## Li₂HgGeO₄ (space group I4̄2m, No. 121)
r²SCAN shifted to the HSE06 gap results
n(0): 1.93
ion-clamped dielectric constant: 3.74
refractive index at 589 nm: 2.00
birefringence in the long-wavelength limit: 0.043
birefringence at 589 nm: 0.046
direct optical absorption onset E_onset at 1 μm⁻¹: 3.12 eV

## rubidium lithium bromide (RbLi₂Br₃) (space group Immm, No. 71)
r²SCAN+rVV10 shifted to the HSE06 gap results
n(0): 1.71
ion-clamped dielectric constant: 2.93
refractive index at 589 nm: 1.74
birefringence in the long-wavelength limit: 0.016
birefringence at 589 nm: 0.019
Abbe number Vd: 39

## barium dysprosium indium sulfide (Ba₃DyInS₆) (space group R3̄c, No. 167)
r²SCAN+rVV10 shifted to the HSE06 gap results
n(0): 2.33
ion-clamped dielectric constant: 5.41
refractive index at 589 nm: 2.44
birefringence in the long-wavelength limit: 0.084
birefringence at 589 nm: 0.111
Abbe number Vd: 15

## KNaLiBr3 (space group P21/m)
r²SCAN+rVV10 shifted to the HSE06 gap results
n(0): 1.65
ion-clamped dielectric constant: 2.72
refractive index at 589 nm: 1.67
birefringence in the long-wavelength limit: 0.005
birefringence at 589 nm: 0.005
Abbe number Vd: 38

## Rb₂O₂H₂SeCl₄ (space group Cmc2₁, No. 36)
r²SCAN shifted to the HSE06 gap results
n(0): 1.86
ion-clamped dielectric constant: 3.46
refractive index at 589 nm: 1.94
birefringence in the long-wavelength limit: 0.267
birefringence at 589 nm: 0.336
Abbe number Vd: 14

## C₂₈H₂₆N₄O₁₀S₂ (space group P1̄, No. 2)
r²SCAN+rVV10 shifted to the HSE06 gap results
n(0): 1.92
ion-clamped dielectric constant: 3.67
refractive index at 589 nm: 2.12
birefringence in the long-wavelength limit: 0.668
birefringence at 589 nm: 1.080
direct optical absorption onset E_onset at 1 μm⁻¹: 2.63 eV

## MgCrAs₂O₇ (space group P2₁/c, No. 14)
r²SCAN+U shifted to the HSE06 gap results
n(0): 1.77
ion-clamped dielectric constant: 3.13
refractive index at 589 nm: 1.80
birefringence in the long-wavelength limit: 0.052
birefringence at 589 nm: 0.050
Abbe number Vd: 34

## Ba₂NdCu₂NbO₈ (space group P4/mmm, No. 123)
r²SCAN shifted to the HSE06 gap results
n(0): 2.31
ion-clamped dielectric constant: 5.35
refractive index at 589 nm: 2.52
birefringence in the long-wavelength limit: 0.290
birefringence at 589 nm: 0.472
direct optical absorption onset E_onset at 1 μm⁻¹: 2.80 eV

## K₂SrI₂Cl₂ (space group I4/mmm, No. 139)
r²SCAN shifted to the HSE06 gap + spin-orbit coupling results
n(0): 1.69
ion-clamped dielectric constant: 2.87
refractive index at 589 nm: 1.73
birefringence in the long-wavelength limit: 0.033
birefringence at 589 nm: 0.037
Abbe number Vd: 28

## potassium cadmium molybdenum fluoride (KCd₂MoF₈) (space group P2/m, No. 10)
r²SCAN+U shifted to the HSE06 gap results
n(0): 1.55
ion-clamped dielectric constant: 2.42
refractive index at 589 nm: 1.57
birefringence in the long-wavelength limit: 0.036
birefringence at 589 nm: 0.038
Abbe number Vd: 47

## ordered CdTe₀.₈S₀.₂ (space group R3m, No. 160)
r²SCAN+rVV10 shifted to the HSE06 gap results
n(0): 2.64
ion-clamped dielectric constant: 6.97
refractive index at 589 nm: 2.84
birefringence in the long-wavelength limit: 0.030
birefringence at 589 nm: 0.006
direct optical absorption onset E_onset at 1 μm⁻¹: 1.22 eV

## thallium lanthanum iodide (TlLaI) (space group R3̄m, No. 166)
r²SCAN shifted to the HSE06 gap + spin-orbit coupling results
n(0): 3.55
ion-clamped dielectric constant: 12.6
refractive index at 589 nm: 3.54
birefringence in the long-wavelength limit: 0.439
birefringence at 589 nm: 0.276
direct optical absorption onset E_onset at 1 μm⁻¹: 0.99 eV

## rubidium sodium cerium oxide (Rb₂Na₂CeO₄) (space group C2/m, No. 12)
r²SCAN shifted to the HSE06 gap results
n(0): 1.79
ion-clamped dielectric constant: 3.21
refractive index at 589 nm: 1.85
birefringence in the long-wavelength limit: 0.125
birefringence at 589 nm: 0.146
Abbe number Vd: 19

## KTl2PaBr8 (space group P2/m)
r²SCAN+rVV10 shifted to the HSE06 gap results
n(0): 1.91
ion-clamped dielectric constant: 3.66
refractive index at 589 nm: 2.05
birefringence in the long-wavelength limit: 0.090
birefringence at 589 nm: 0.123
direct optical absorption onset E_onset at 1 μm⁻¹: 2.35 eV

## Rb2Bi(ClO4)5 (space group P-1)
r²SCAN shifted to the HSE06 gap + spin-orbit coupling results
n(0): 1.64
ion-clamped dielectric constant: 2.70
refractive index at 589 nm: 1.66
birefringence in the long-wavelength limit: 0.031
birefringence at 589 nm: 0.033
Abbe number Vd: 45

## potassium lutetium oxide (KLuO₂) (space group R3̄m, No. 166)
r²SCAN shifted to the HSE06 gap results
n(0): 1.83
ion-clamped dielectric constant: 3.35
refractive index at 589 nm: 1.86
birefringence in the long-wavelength limit: 0.065
birefringence at 589 nm: 0.070
Abbe number Vd: 44